compound, space group, system, theory, average surface energy [J/m^2], tensile surface stress averaged over both faces and all in-plane directions [N/m]
Al2AuCuTe4 (1 0 1) surface, I-4, "outermost layer Cu, subsurface Te and, on the other side, outermost layer Te, subsurface Al", r2SCAN+rVV10, 0.42, 0.3